NaZr₂VF₁₁ (C2/m), O_{F} center (site 4 of 5), 1/22 substitution by GGA-PBEsol => computed energy gap between occupied and unoccupied states 0.000 eV
In₅Al₂N₂P₅ (Imm2), V_{Al}× center (next to 4 P), 28 atoms per supercell by GGA-PBEsol => computed energy gap between occupied and unoccupied states 0.000 eV
IrAsTe (P2₁/c), As_{Te}× center, 24 atoms per supercell by r²SCAN => computed energy gap between occupied and unoccupied states 0.000 eV
K₃HWOS₄ (Pmn2₁), P_{S} center (site 2 of 3), 1/16 substitution by r²SCAN => computed energy gap between occupied and unoccupied states 0.848 eV
chalcopyrite CuInS₂ by DFT-LDA => computed energy gap between occupied and unoccupied states 0.017 eV
BaO₂ (Cmce), F_{O} center (site 1 of 2), 1/16 substitution by DD-RSH-CAM => computed energy gap between occupied and unoccupied states 3.687 eV, net μ_spin per cell 1 Bohr magnetons, max. atomic spin moment m_s 0.416 Bohr magnetons
In2Ga2PAs3 (P3m1), neutral In vacancy (next to 4 As), 32-atom cell by MS2 => computed energy gap between occupied and unoccupied states 0.000 eV
CuHg₂AlS₄ (I4̄), Au_{Hg} center (site 2 of 2), 1/10 substitution by B3PW91 => computed energy gap between occupied and unoccupied states 0.701 eV, net μ_spin per cell 0.994 Bohr magnetons, max. atomic spin moment m_s 0.229 Bohr magnetons
TiSiC₂ (Pmc2₁), vanadium substitutional on titanium, 1/8 substitution by TM => computed energy gap between occupied and unoccupied states 0.000 eV
β-MgMoO4 (C2/m), Pb substituting for Mo (site 1 of 2), 1 in 4 by HSE => computed energy gap between occupied and unoccupied states 2.967 eV, net μ_spin per cell 2 Bohr magnetons, max. atomic spin moment m_s 0.757 Bohr magnetons
Ni₅AsTe₂, ultrathin sheet by HSE => computed energy gap between occupied and unoccupied states 0.000 eV
NaNiO₆I (P312), Niᵢ× center, 27 atoms per supercell by DFT-LDA => computed energy gap between occupied and unoccupied states 0.161 eV
Ta₂O₅ (Cmmm), Fe_{Ta} center, 1/8 substitution by WC => computed energy gap between occupied and unoccupied states 0.111 eV
wolframite-type GaTaO₄, Ni_{Ga} center, 25% Ni doping by HSE => computed energy gap between occupied and unoccupied states 2.025 eV, net μ_spin per cell 1 Bohr magnetons, max. atomic spin moment m_s 0.915 Bohr magnetons
trigonal Te (P3121), neutral Te vacancy, 27-atom cell by GGA-PBEsol => computed energy gap between occupied and unoccupied states 0.000 eV
RbPbAs (P6₃mc), Au_{Pb} center, 1/8 substitution by HSE => computed energy gap between occupied and unoccupied states 0.000 eV
Rb₅Co₂O₄ (P1̄) by GGA-PBEsol => computed energy gap between occupied and unoccupied states 0.017 eV
chalcostibite CuSbS2 (Pnma), Ti substituting for Cu, 25% Ti by HSE (remark: doubtful: the run may have ended in a false, metastable or unconverged electronic or spin state) => computed energy gap between occupied and unoccupied states 0.000 eV, net μ_spin per cell 0.499 Bohr magnetons, max. atomic spin moment m_s 0.410 Bohr magnetons
ordered Mg₀.₅Cd₀.₂₅Zn₀.₂₅Se (I4̄2m), As_{Se} center, 1/16 substitution by HSE => computed energy gap between occupied and unoccupied states 0.000 eV
corundum-type Ga₂O₃, Ir_{Ga} center, 1/16 substitution by DD-r2SCANH => computed energy gap between occupied and unoccupied states 3.974 eV
MgBiO₃ (R3), Pb_{Bi} center (site 1 of 2), 25% Pb doping by HISS => computed energy gap between occupied and unoccupied states 1.208 eV, net μ_spin per cell 1 Bohr magnetons, max. atomic spin moment m_s 0.194 Bohr magnetons
ordered MgSn₀.₅Ge₀.₅N₂ (Pc), V_{Sn}× center, 32 atoms per supercell by HSE06@PBE => computed energy gap between occupied and unoccupied states 1.423 eV, net μ_spin per cell 4 Bohr magnetons, max. atomic spin moment m_s 0.285 Bohr magnetons
BiO2 (P-1), Pd substituting for Bi (6-fold site), 1 in 12 by CAM-B3LYP => computed energy gap between occupied and unoccupied states 2.073 eV, net μ_spin per cell 1 Bohr magnetons, max. atomic spin moment m_s 0.271 Bohr magnetons
Ba3NiO4 (R-3c), Rb substituting for Ba, 1 in 12 by RS-DDH => computed energy gap between occupied and unoccupied states 1.080 eV, net μ_spin per cell 9 Bohr magnetons, max. atomic spin moment m_s 1.817 Bohr magnetons